* (101) surface of α-cristobalite SiO2 with 4.9 Q³ silanols/nm², band of the rock of CH3 bonded to Si (the lower in wavenumber of 2 such; 3 modes per cell) at the reacting site after the step O-H* + SiMe3(NC4H8) → O-SiMe2(NC4H8)* + CH4, A_cell = 1.6 nm²: rev-vdW-DF2 (remark: such values missed their lab check in r2SCAN+rVV10; the product may have lower forms; less sure, as it couples to atoms that were held) intensity-weighted mean harmonic frequency 699 cm^-1
* Mo(110) (clean), band of the symmetric Mo-C stretch of C bonded to three Mo and O (one mode per cell) at the reacting site after the step Ru(dmbd)(CO)3 → Ru(dmbd)(CO)2* + CO* (dmbd = 2,3-dimethylbutadiene), A_cell = 1.1 nm²: r2SCAN+rVV10 (remark: such values missed their lab check in r2SCAN+rVV10; the product may have lower forms) vibrational frequency in the harmonic approximation 533 cm^-1, harmonic wavenumber after deuteration (H → D) 533 cm^-1
* β-Si3N4(0001) with surface densities of 6.0 nm⁻² for NH2 and 6.0 nm⁻² for NH, band of the bend of NH bonded to two Si (mixed with the rock of BH2 bonded to B and N; the 3rd highest in wavenumber of 3 such; one mode per cell) at the reacting site after the step N-H* + B2H6 → N-B2H5* + H2, A_cell = 1.5 nm²: rev-vdW-DF2 (remark: such values missed their lab check in r2SCAN+rVV10; the product may have lower forms) vibrational frequency in the harmonic approximation 787 cm^-1
* hydroxylated m-HfO2(-111) with 2.3 terminal and 2.3 bridging OH groups per nm², band of the bend of OH bonded to two Hf (the 3rd highest in wavenumber of 4 such; one mode per cell) at the reacting site after the step O-H* + Si(nPr)Cl3 → O-Si(nPr)Cl2* + HCl, A_cell = 1.3 nm²: rev-vdW-DF2 (remark: such values missed their lab check in r2SCAN+rVV10; the product may have lower forms) vibrational frequency in the harmonic approximation 829 cm^-1
* otherwise H-terminated Si(001)-2×1, band of the symmetric Ge-H stretch of GeH3 bonded to Ge (one mode per cell) at the reacting site after the step Ge2H6(g) → Ge2H5* + H* (at the two atoms of one dimer (bare Si and bare Si)), A_cell = 2.4 nm²: GGA-PBEsol (remark: the product may have lower forms) vibrational frequency in the harmonic approximation 2057 cm^-1
* Ir(111) (clean), band of the C-H stretch of CH3 bonded to O (the highest in wavenumber of 3 such; one mode per cell) at the reacting site before the step OMe* + H* → MeOH (earlier: MeOH dissociates at a bond to H), A_cell = 1.0 nm²: rev-vdW-DF2 (remark: such values missed their lab check in r2SCAN+rVV10) vibrational frequency in the harmonic approximation 2952 cm^-1
* a-InGaZnO4 terminated by OH at an areal density of 6.9 nm⁻², band of the O-H stretch of OH bonded to two Zn (mixed with the O-H stretch of OH bonded to Ga and In; one mode per cell) at the reacting site after the step O-H* + O-SiH3* → (O)2SiH2* + H2 (earlier: SiH3(NiPr2) binds at O-H and loses NiPr2 as HNiPr2), A_cell = 1.2 nm²: r2SCAN+rVV10 (remark: such values missed their lab check in r2SCAN+rVV10; one small patch, and a learned potential made the glass; the product may have lower forms) vibrational frequency in the harmonic approximation 3769 cm^-1, Morse-estimated fundamental ν01 3580 cm^-1, harmonic wavenumber after deuteration (H → D) 2744 cm^-1
* hexagonal GaN, defect pair of a B substitutional on Ga and a N interstitial, charge -1, Cs symmetry, local vibrational mode: the 8th highest of 10, in a phonon gap: r2SCAN meta-GGA (remark: its lab check passed, but had no case like this) vibrational frequency in the harmonic approximation 473 cm^-1, harmonic LVM frequency for ¹⁰B instead of ¹¹B at the defect B site 483 cm^-1
* hydroxylated α-Al2O3(0001), with 15.3 bridging OH per nm², band of the antisymmetric Si-C stretch of CH3 bonded to Si (mixed with the Al-O stretch of OH bonded to two Al; 2 modes per cell) at the reacting site before the step O-SiMe3* + Al2Me6 → O-Al2Me5* + SiMe4 (earlier: SiMe3(NMe2) binds at O-H and loses NMe2 as HNMe2), 1.4 nm² cell: r2SCAN+rVV10 (remark: such values missed their lab check in r2SCAN+rVV10) intensity-weighted mean harmonic frequency 666 cm^-1
* Ge(100)-(2×1)-H phase with all dimers doubly occupied as H–Ge–Ge–H, band of the Ge-H stretch of GeH bonded to three Ge (one mode per cell) at the reacting site before the step Ge-H* + Hf(NEtMe)4 → Ge-NEtMe* + HfH(NEtMe)3, A_cell = 1.3 nm²: GGA-PBEsol vibrational frequency in the harmonic approximation 1997 cm^-1
* (10-10) face of AlN whose topmost Al atoms each carry one NH2 and whose topmost N atoms each carry one H, band of the symmetric N-H stretch of NH2 bonded to Hf (2 modes per cell) at the reacting site after the step N-H* + N-Hf(NH2)3* → (N)2Hf(NH2)2* + NH3 (earlier: HfCl4 binds at N-H and loses Cl as HCl, then NH3 replaces the grafted group's Cl with NH2, releasing HCl (three times)), A_cell = 0.9 nm²: GGA-PBEsol (remark: the product may have lower forms) intensity-weighted mean harmonic frequency 3385 cm^-1